Computed values

1. HgPb5Th2 (Pbam): r2SCAN D_calc 12.36 g/cc, formation energy with respect to competing phases -4 meV/atom, cohesive energy 3.64 eV atom⁻¹, DOS(EF) 0.69 per eV per atom
2. tungsten digermanide (Pnma): r2SCAN D_calc 11.57 g/cc, formation energy with respect to competing phases 71 meV/atom, cohesive energy 5.17 eV atom⁻¹, DOS(EF) 0.11 per eV per atom; vs measured: WGe2 (MoSi2 type, I4/mmm): density 12.1 g/cm³ (X-ray density, Ge-rich limit of homogeneity range, X-ray powder diffraction)
3. Ti4N5 (I4/m): PBEsol D_calc 4.84 g/cc, formation energy with respect to competing phases 70 meV/atom, DOS(EF) 0.21 per eV per atom
4. AuInSe2 (Fdd2): r2SCAN+rVV10 D_calc 7.19 g/cc, formation energy with respect to competing phases 76 meV/atom, cohesive energy 3.31 eV atom⁻¹
5. Ge64Pt (R-3m): r2SCAN+rVV10 D_calc 5.49 g/cc, formation energy with respect to competing phases 41 meV/atom, cohesive energy 4.07 eV atom⁻¹
6. Al15Ir24La8Ti (Cmm2): r2SCAN D_calc 12.16 g/cc, formation energy with respect to competing phases 45 meV/atom, cohesive energy 6.35 eV atom⁻¹, DOS(EF) 0.56 per eV per atom
7. CaGeSr (Pnma): r2SCAN+rVV10 D_calc 3.68 g/cc, formation energy with respect to competing phases -32 meV/atom, cohesive energy 3.48 eV atom⁻¹
8. Ba7Fe7F34 (C2/m): r2SCAN+U D_calc 4.54 g/cc, formation energy with respect to competing phases -4 meV/atom
9. BaBiKO6W (F-43m): r2SCAN D_calc 7.21 g/cc, formation energy with respect to competing phases 51 meV/atom, cohesive energy 5.28 eV atom⁻¹
10. C2HfZr2 (C2/c): r2SCAN D_calc 8.26 g/cc, formation energy with respect to competing phases 54 meV/atom, cohesive energy 7.45 eV atom⁻¹, DOS(EF) 0.45 per eV per atom
11. MgSe3Zn2 (Imm2): r2SCAN+rVV10 D_calc 4.60 g/cc, formation energy with respect to competing phases 20 meV/atom, cohesive energy 3.24 eV atom⁻¹
12. CuI12Y7 (R-3): r2SCAN+rVV10 D_calc 5.17 g/cc, formation energy with respect to competing phases -1 meV/atom, cohesive energy 3.97 eV atom⁻¹, DOS(EF) 0.37 per eV per atom
13. LaSc5Rh4 (P4/mmm): r2SCAN+rVV10 D_calc 6.78 g/cc, formation energy with respect to competing phases 31 meV/atom, cohesive energy 5.68 eV atom⁻¹, DOS(EF) 0.51 per eV per atom
14. C8O4Se2 (Pnnm): r2SCAN+rVV10 D_calc 2.60 g/cc, formation energy with respect to competing phases 593 meV/atom, cohesive energy 5.61 eV atom⁻¹
15. B4Ir4Y (P4_2/nmc): r2SCAN D_calc 13.93 g/cc, formation energy with respect to competing phases 71 meV/atom, cohesive energy 6.93 eV atom⁻¹, DOS(EF) 0.37 per eV per atom
16. Cd2O8Ti3 (C2/m): r2SCAN D_calc 5.27 g/cc, formation energy with respect to competing phases 12 meV/atom, cohesive energy 5.71 eV atom⁻¹